r²SCAN gives the (100) surface of NaCl [Fm-3m] (16.8 Å slab, relaxed in the 1×1 cell, cut between atomic planes 2.80 Å apart, with Na and Cl outermost on both sides, for the Na atom 0.09 Å below the outermost atom) an outward displacement from the ideal bulk position of -0.03 Å, an in-plane displacement from the bulk position of 0.00 Å, a Bader effective charge Q of 0.88 e and a minimum Na-Cl distance of 2.762 Å. rev-vdW-DF2 on r2SCAN+rVV10 geometries gives the reaction Si-O + H2O → Si-OH + H-O of one molecule with one Si-O bond in a-SiO2 (for the bond with the lowest-energy transition state found) (remark: barely checked against measurements; a learned potential made the glass; probably about 0.2 eV too low, to judge by coupled cluster on molecules; the attacked bond doesn't fully break) an ETS − E(lowest state of the molecule beside the bond) of 0.70 eV. rev-vdW-DF2 gives HfSi(111) [Pnma] (outer planes as cut: Hf/Si/Si/Hf at depths of 0.0/0.7/1.0/1.7 Å, axes: 6.9 × 3.8 × 5.2 Å) (remark: not checked against measurements) an E_surf of 2.39 J/m2. ωB97M-V//r2SCAN+rVV10 gives SiH2Cl2 adsorbed on bare hexagonal La2O3(0001) (coverage 0.83 per nm², reacted: split into SiH2Cl (on La and O) and Cl (on La), 1 Si-Cl bond opened) (remark: not checked against measurements; other products may be lower) an E_ads for reactive adsorption from the gas phase (negative if exothermic) of -2.43 eV. optB86b-vdW gives an antiparallel bilayer of Bi2Se3 on InSe in AbbA BaCbA stacking (sites lettered from the bottom, anions in capitals, strained to a common lattice) (remark: not checked against measurements) an electrostatic potential difference (vacuum above minus vacuum below) of 20.2 mV, an interlayer shear mode (SM) frequency for rigid layers of 10.3 cm-1 and a rigid-layer LBM frequency of 22.1 cm-1. optB88-vdW//rev-vdW-DF2 predicts that CH3CH2CH2CH* → CH3CH2CH2C* + H* on Al/Ir-terminated IrAl(110) (remark: not checked against measurements) has a ΔE_rxn (species adsorbed separately) of -0.42 eV. B2GP-PLYP-D3(BJ)//ωB97X-D3(BJ) predicts that dissociative electron ionisation of isolated Co(O)H2 to Co(O)H⁺ + H + 2e⁻ (cation rearranged) (remark: not checked against measurements; the double hybrid and the other functionals disagree; spin-contaminated; a species has a lower, rearranged form; the neutral has a lower form) has a thermochemical threshold at 0 K of 7.01 eV. r2SCAN+rVV10 gives an isolated Cu adatom on Ti(0001) under 3% biaxial tensile strain (remark: not checked against measurements) an adatom migration barrier for hopping in the most favorable direction of 0.065 eV. CCSD(T)//ωB97X-D3(BJ) predicts that the PH2 + OH dissociation channel of the isolated PH2(OH) molecule (remark: not checked against measurements) has a ΔE_diss(0 K) of 3.75 eV. HSE06 on r2SCAN geometries predicts that Si-site vacancy at the core of the C-core basal 90° partial (Shockley type) in SiC [P63mc] (4H polytype, Burgers vector 1/3⟨1-100⟩, line along ⟨11-20⟩, glide plane (0001), core structure: glide set, with the double-period reconstruction, one defect per 12.3 Å of line) (remark: the same calculation in r2SCAN missed its lab check in Si; a neighbour fills the vacancy at the core or in the bulk) has an Eb to the dislocation (Eb > 0 attractive), EF − E_VBM = 0.49 eV of 2.37 eV and an Eb to the dislocation (Eb > 0 attractive), EF − E_VBM = 2.91 eV of 2.75 eV. HISS gives a Zr substitutional on Hf in monoclinic HfO2 [P21/c] (total magnetic moment 0 μB for q = 0 and 1 μB for q = -1) (remark: from an extrapolated curve; such barriers missed their lab check, and real ones can be far lower) an Eb (Marcus), electron capture, q = 0 of 0.11 eV. RPBE on r2SCAN geometries gives vacancy-mediated migration of Fe in NiSi [Pnma] (Ni-substitutional, in a pair with V_Ni, axes chosen so that c > a > b) (remark: the same calculation in r2SCAN missed its lab check; an upper bound) a Q at fixed vacancy concentration of 2.38 eV. ωB97M(2)//PBE0-D3(BJ) gives the gas-phase reaction GaH2(NHtBu) → GaH2 + NHtBu (remark: not checked against measurements) a bond dissociation energy at 298 K (as an enthalpy) of 374.5 kJ/mol. HSE06 (partly with r2SCAN force constants) + T-matrix and Boltzmann transport gives an O substitutional on As in cubic BAs [F-43m] (defect charge -1, 2S = 2, O in a relaxed off-centre position, n_def = 1×10²⁰ cm⁻³, phonon-carrier scattering not included) (remark: the same calculation in r2SCAN missed its lab check on dopants that give free carriers; leaves out scattering by the defect's spin or reorientation; from a small supercell, whose images affect the defect strongly) a mean inverse phonon lifetime at 1.5 THz from defect-induced force-constant changes alone of 0.82 ns⁻¹, a mean inverse phonon lifetime at 2 THz from defect-induced force-constant changes alone of 3.1 ns⁻¹, a mean inverse phonon lifetime at 3 THz from defect-induced force-constant changes alone of 82 ns⁻¹, a mean inverse phonon lifetime at 4 THz from defect-induced force-constant changes alone of 130 ns⁻¹, a mean inverse phonon lifetime at 6 THz from defect-induced force-constant changes alone of 74 ns⁻¹ and a mean inverse phonon lifetime at 8 THz from defect-induced force-constant changes alone of 80 ns⁻¹. r2SCAN+rVV10 predicts that the etch step Cl(g) → Cl (on the site's own Si), with the surface's Ge-Si (the named bond) parted (the first reaction of Cl• near the Si-Ge back bond of (*Ge)(*Si)SiCl2; once the site has reacted with 1 Cl2; Ge in place of one of the site's Si neighbours) on Si(100)-(2×1), with one Cl on each dimer atom (1.18 nm² cell) (remark: includes the strain of a crowded layer; the saddle may be that of another motion) has an interatomic Si-Cl distance in the activated complex (bond made by the reaction) of 3.39 Å and a lower bound on ν‡, the imaginary frequency at the saddle point of 37 cm-1. ωB97X-D3(BJ) gives gaseous SO2H2⁻ (doublet, anion of: dihydridodioxosulfur) (remark: the ion is at best metastable) a center–ligand internuclear distance R(S–O) of 1.479 Å, a center–ligand internuclear distance R(S–H) of 1.497 Å, an angle H-S-H of 148 °, a ∠H–S–O of 98 ° and an angle O-S-O of 118 °. r²SCAN predicts that an O atom (bonded to 2 Ga and 1 Zn; 3.38 Å from the defect) at interstitial H (charge -1; as H on metal; nearest metals In at 1.9 Å, In at 2.1 Å, Ga at 3.1 Å, Ga at 3.1 Å and Zn at 3.4 Å) in amorphous InGaZnO4 of low density (5.24 g/cm³) (remark: such values missed their lab check; a learned potential made the glass; usually not the lowest form at this charge) has a ¹⁷O quadrupole coupling C_Q (eQV_zz/h) of 5.94 MHz and an asymmetry parameter η of the electric field gradient tensor of 0.42. r²SCAN predicts that shear displacement of 1/6[11-2] across the (111) slip plane in Au [Fm-3m] (ε∥ = −2% (biaxial, in-plane, tension positive)) (remark: not checked against measurements) has an unstable SFE with out-of-plane relaxation only of 36.4 mJ/m², a position of the unstable stacking fault as a fraction of the slip vector (normal relaxation only) of 0.5, an ideal shear strength (atoms relaxed only normal to the slip plane) of 0.71 GPa and a GSFE at full slip (normal relaxation only) of 10.3 mJ/m². harmonic transition-state theory on rev-vdW-DF2 predicts that the reaction Ru(EtCp)(dmpd)* → Ru(cyclo[C(CHCH3)CHCHCHCH])(dmpd)* + H* on Ru(0001) precovered with 5.0 H per nm² (1.59 nm² cell, dmpd: 2,4-dimethylpentadienyl) (remark: this method missed its lab check on clean surfaces' barriers; the search may have missed a lower arrangement of the layer; any barrier to entering the layer is left out; may be too fast, as any rise to the separated fragments isn't counted) has a log10 of the reactive sticking probability at 300 °C, assuming no blocking by the layer of 0.0. r2SCAN-D4//ωB97X-D3(BJ) gives the gas-phase ion-pair formation e⁻ + YCl3(NCMe) → YCl3⁻ + MeCN⁺ + e⁻ (NCMe: acetonitrile) (remark: not checked against measurements) a thermochemical threshold at 0 K of 11.44 eV. optB88-vdW//rev-vdW-DF2 gives the reaction Co(acac)3* + H* → Co(acac)2* + Hacac* on Co/Si-terminated CoSi(100) (Hacac: acetylacetone (enol), acac: acetylacetonate) (remark: this method puts whole depositions too far uphill) a ΔE_rxn (species adsorbed separately) of -1.31 eV. ωB97X-D3(BJ) predicts that the InCl3···SiF2 reactant complex on the gas-phase insertion pathway to In(SiClF2)Cl2 (multiplicity: singlet) has an interatomic distance R(In-Cl) for the bond cleaved during the reaction of 2.39 Å, a bond order (Mayer) of the In–Cl bond broken on going from reactants to products of 0.68, a r_In–Si (bond formed during the reaction) of 3.30 Å, a Mayer bond order of the In–Si bond formed in the reaction of 0.04, a r_Si–Cl (bond formed during the reaction) of 2.57 Å and a Mayer bond order of the Si–Cl bond formed in the reaction of 0.46. HISS gives the N_O defect in a-In-Zn-O (In/Zn = 1/5) (O site, d(O–Zn) = 2.08, 2.08 Å and d(O–In) = 2.20, 2.31 Å in the pristine structure) (remark: a learned potential made the glass; not checked against measurements, and a related check on crystals missed; one site in one model) a (+/−) level's depth below the conduction band minimum of 1.09 eV and a (+/−) level relative to the valence band maximum of 1.87 eV. HSE06 on r2SCAN+rVV10 geometries predicts that Al0.75Sc0.25N (wurtzite), B content 8.33% of cation sites (σ = 0, Al32Sc12B4N48 SQS (one configuration), lowest path found for P reversal of 48 f.u., no constraint on the path) has a calculated band gap Eg (at the transition state) of 3.80 eV. r2SCAN+rVV10 predicts that the reaction O-[C4H12NSi]* + HfCl4 → O-HfCl3* + [C4H12NSi]Cl at a full inhibitor layer of bis(dimethylamino)dimethylsilane (bound by SiMe2(NMe2)2 + H* → SiC4H12N* + C2H7N; 1.4 per nm²) on Cu2O(100) surface bearing 5.6 bridging OH groups per nm², representing the native oxide of copper (1.43 nm² periodic slab model) has a Bader partial charge on the reacting O atom in the transition-state structure of -1.24 e, a Bader partial charge on the reacting Si atom in the transition-state structure of 2.88 e, a Bader partial charge on the reacting Hf atom in the transition-state structure of 2.52 e and a Bader partial charge on the reacting Cl atom in the transition-state structure of -0.74 e. ωB97X-D3(BJ) gives gaseous RuCl2Br2⁻ (quartet, anion of: dibromodichlororuthenium) a zero-point vibrational energy of 0.104 eV and a highest harmonic vibrational frequency of 359 cm-1. ωB97M-V//ωB97X-D3(BJ) predicts that the gas-phase reaction e + InH3 → InH2 + H⁺ + 2e (remark: not checked against measurements) has a thermochemical threshold at 0 K of 16.52 eV. HSE06-D3(BJ)//r2SCAN+rVV10 predicts that the reaction Br* + H* → HBr(g) (recombinative desorption) at facing atoms of two dimer rows (Ge-Br and Ge-H) on H/Si(001)-(2×1), H-covered everywhere but the reaction site (2.36 nm² simulation cell) (remark: not checked against measurements; a state with two lone dangling bonds may have a lower, spin-polarized form) has a ΔE to the non-interacting products (reaction energy) of 2.69 eV. PBE0-D3(BJ) gives the gas-phase reaction TiCl3(OEt) → TiCl3(OH) + C2H4 (remark: not checked against measurements) a ΔH‡ (298 K), one step of 234.0 kJ/mol and a Δ‡S (one step, 298 K, 1 bar) of 5 J/(mol K). r2SCAN+rVV10 gives the reaction H2 → H* + H* (on the surface's metal atoms) on bare tetragonal W2N(001), of the β-Mo2N type (1.46 nm² cell) (remark: this method missed its lab check on barriers; the adsorbed molecule has a nearly broken bond; the slab has a lower form) an Ea from the adsorbed state of 0.03 eV. HSE predicts that a Ga DB backed by three N atoms near the interface of Si3N4 with the polar faces of Al0.25Ga0.75N (0.6 Å into the Al0.25Ga0.75N from interface 1, the metal face, (0001), of Al0.25Ga0.75N against Si3N4, total charge 0, reaction: Ga• + H2 → Ga-H + H) (remark: one path at one site in one model; the released atom ends up bonded, not free; an end point may not be fully relaxed; not checked against measurements) has an energy of the final state with respect to the neutral dangling bond plus free H2 of 1.04 eV and a reaction energy from isolated reactants to isolated products of 1.05 eV. PBEsol ΔSCF on r2SCAN+rVV10 geometries gives a hydroxylated anatase TiO2(001) slab with 4.7 terminally bound OH per nm² of surface (remark: the real surface's full reconstruction is left out) an O 1s binding energy (interior line, about 5 Å deep, referenced to the vacuum level, calibrated to one measured line) of 535.69 eV.